Calculated properties

## reaction of Al(NH2)2(NH3)(NHAl(NH2)2(NH3)) with H2O in water to yield Al(OH)(NH2)2(NH3) and Al(NH2)3(NH3), undissociated molecules at 1 mol/L in pure water, no explicit solvent
PBE0-D3(BJ)/SMD//B3LYP-D4 results
remark: checked against only a few measurements
Gibbs free energy of reaction at 25 °C: -41.9 kJ/mol

## bixbyite Y2O3, zirconium-oxygen pair (Zr_Y–O_i), charge 0, spin 1/2, on the Y site with 6 O at a mean 2.28 Å, about C1 symmetry
HSE06 hybrid DFT results
remark: this charge is never the stable one
total net spin on oxygen atoms: 1.01 electrons
total net spin on yttrium atoms: 0.00 electrons
total net spin on zirconium atoms: -0.02 electrons

## monoclinic HfO2 with a fluorinated (001) face carrying bridging fluorine at an areal density of 7.6 nm⁻², surface Hf atom (bonded to 4 O and 2 F, and to Cl of the adsorbate; 0.9 Å below the adsorbate-free surface's top heavy atom) beside reacted HCl (split into Cl (on Hf) and H (on O)), coverage 0.95 per nm²
r2SCAN ΔSCF on r2SCAN+rVV10 geometries results
remark: its lab check passed, but had no case like this; one of several forms of this termination; the surface is metastable, as it has a lower form; its calibration, in a metal, may not carry over; other products may be lower; less sure for a transition metal in a compound
Hf 4f7/2 core-level binding energy (CLBE, from the surface's pre-adsorption vacuum level, aligned to one measured peak): 23.05 eV

## amorphous indium gallium zinc oxide with an atomic ratio of In:Ga:Zn = 1:3:2, O atom (bonded to 2 Ga and 1 Zn; 2.83 Å from the defect) at an O vacancy holding two H (charge +2; as one H on metal and a hydroxyl; the missing O was bonded to 1 Ga and 3 Zn; nearest metals Zn at 1.8 Å, Zn at 1.9 Å, Ga at 2.2 Å, Zn at 2.9 Å and Ga at 3.3 Å)
LAK on r2SCAN geometries results
remark: such values missed their lab check; a learned potential made the glass
¹⁷O C_Q: 5.24 MHz

## gas-phase proton-transfer reaction SiH3F + H2 → SiH4 + HF
PBE0-D3(BJ)//ωB97X-D3(BJ) results
remark: the same calculation in ωB97M-V missed its lab check on activation energies
enthalpy barrier at 298 K with respect to the free reactants on the singlet potential energy surface: 225.5 kJ/mol

## alpha-Al2O3 [R-3c], magnesium-nitrogen pair (Mg_Al–N_O), charge +3, spin 1/2, about C1 symmetry, nucleus: Mg with 5 O at 1.89 to 2.16 Å and 1 N at 2.11 Å, part of the defect, 2.11 Å from the atom with the most spin
HSE06 hybrid DFT results
remark: the isotropic part lacks core polarization
²⁵Mg principal hyperfine coupling constant of smallest magnitude: -0.53 MHz
²⁵Mg HFC principal component Aii (middle in magnitude): 1.44 MHz
²⁵Mg principal hyperfine coupling constant of largest magnitude: 1.55 MHz

## wet chemical oxidation of the In-As bond in InAs (cluster model InCl2(H2O)-AsH2) by aqueous H2O2, 3 further explicit waters, etchant at 1 mol/L, an alternative to the lowest path found, one-step oxidation
ωB97M-V/SMD//B3LYP-D4 results
remark: this method missed its lab check; a closed shell was kept, though an open one is lower; probably too high, as this functional overestimates saddles with a long O-O bond; the metal has fewer neighbors than in many solids, so may react far more easily than its film; the metal may hold too few waters; ωB97M-V's barriers on metals are below measured ones
Gibbs energy of activation at 25 °C taken as the largest increase from the reactants or any preceding minimum: 132.1 kJ/mol

## individual Ta atom on an uncovered NiAl(110) substrate
rev-vdW-DF2 results
remark: the same calculation in r2SCAN+rVV10 missed its lab check on barriers
Ea for hopping along the fast-diffusion direction: 0.879 eV
hopping diffusion barrier along the second easiest direction: 1.042 eV

## LaCl3(10-10), reaction La(C2H5)2* + Cl* → La vacancy + LaCl(C2H5)2(g) at a top La atom (originally bonded to 8 Cl), 1.96 nm² cell
r2SCAN+rVV10 results
remark: not checked against measurements
energy change on desorption of the etch product: 4.47 eV

## 2H-AlN, hafnium-lithium pair (Hf_Al–Li_Al), charge 0, spin 1/2, about C1 symmetry, nucleus: N with 4 Al at 1.88 to 1.90 Å, 2.91 Å from the atom with the most spin
r2SCAN on HSE06 geometries results
remark: in a test radical the isotropic part was over 25% off the all-electron value
¹⁴N isotropic hyperfine coupling constant: 3.72 MHz
¹⁴N anisotropic hyperfine constant b (A∥ = a + 2b): 2.44 MHz

## amorphous In-Ga-Zn oxide (In:Ga:Zn = 2:1:3), O atom (bonded to 2 In, 1 Ga and 1 Zn; 3.31 Å from the defect) at an O vacancy (charge +2; the missing O was bonded to 1 Ga and 2 Zn; nearest metals Zn at 2.0 Å, Ga at 2.4 Å, Zn at 2.7 Å, Zn at 2.8 Å and Ga at 3.3 Å)
r2SCAN meta-GGA results
remark: not checked against measurements; a learned potential made the glass; includes a lasting rearrangement of the glass; without the cell's charged background, about 0.2 eV higher per unit of positive charge; with the core hole its sign may differ
initial-state contribution to the O 1s binding energy shift from the average over O atoms in the defect-free film: -0.01 eV
initial-state chemical shift of the O 1s XPS binding energy from the same atom's defect-free value: -0.42 eV

## amorphous gallium zinc oxide with an atomic Ga:Zn ratio of 2:1, Ga atom (bonded to 4 O at 1.83 to 1.88 Å), defect-free, quenched sample 6
HSE06 on r2SCAN geometries results
remark: such values missed their lab check; a learned potential made the glass
⁷¹Ga quadrupolar coupling constant C_Q: -22.0 MHz

## amorphous indium gallium zinc oxide with an atomic ratio of In:Ga:Zn = 1:1:4, O atom (of those within 4 Å) whose 1s level changes most at an O vacancy (charge +2)
r2SCAN with half a core hole results
remark: such values missed their lab check; a learned potential made the glass; some sites include a lasting rearrangement of the glass
O K-edge XAS centroid shift std. dev. (1σ, 24 sites): 0.28 eV
defect-induced shift of the O K-edge XANES centroid for the same atom (mean of the 4 sites with 1 Ga + 3 Zn coordination): -0.23 eV
centroid shift of the O K-edge X-ray absorption, same atom with versus without the defect, mean over 5 sites bonded to 1 In, 1 Ga and 1 Zn: -0.07 eV
O K-edge NEXAFS centroid shift from the defect-free reference at the same atom, averaged over 4 sites with 4 Zn nearest neighbors: -0.10 eV

## regular-density glassy SiO2 (structure created by bond switching), reaction Si-O + H2 → Si-H + H-O of one molecule with one Si-O bond, at one 1.61 Å bond picked as typical, with the attacked Si bonded to 4 O, and the leaving O to 2 Si at an angle of 146° to the bond, in the product
r2SCAN+rVV10 results
remark: the glass is a bond-switching model
d(Si–O) between the attacked and leaving atoms: 2.34 angstrom
distance from the molecule-derived attacking H to the attacked Si site: 1.46 angstrom
distance between the molecule's attacking and transferred hydrogen atoms: 3.14 angstrom
distance between the leaving O and the transferred H: 0.97 angstrom

## amorphous indium zinc oxide with an atomic In:Zn ratio of 1:2, Zn atom (bonded to 4 O; 2.41 Å from the defect) at interstitial H (charge -1; as a hydroxyl; nearest metals Zn at 2.4 Å, Zn at 2.5 Å, Zn at 2.5 Å, Zn at 2.5 Å and In at 3.1 Å)
LAK on r2SCAN geometries results
remark: such values missed their lab check; a learned potential made the glass; it may ionize in a larger cell; metals trap two of the electrons, and in HSE06 such forms are almost never as stable as charge +1; includes a lasting rearrangement of the glass
nuclear quadrupole coupling constant C_Q of ⁶⁷Zn: -19.2 MHz

## As vacancy in the interface region of Al2O3 on As-terminated In0.5Ga0.5As(001), 9.7 Å into the In0.5Ga0.5As from interface 1, the upper As-terminated (001) face of In0.5Ga0.5As against Al2O3, at a site bonded to 2 Ga + 2 In, Fermi level at the VBM of In0.5Ga0.5As, against grey As
r2SCAN meta-GGA results
remark: one site in one model; not checked against measurements
ΔHf (q = +3): 3.35 eV
ΔHf (q = +1): 2.31 eV
ΔHf (q = 0): 2.80 eV
ΔHf (q = -2): 4.06 eV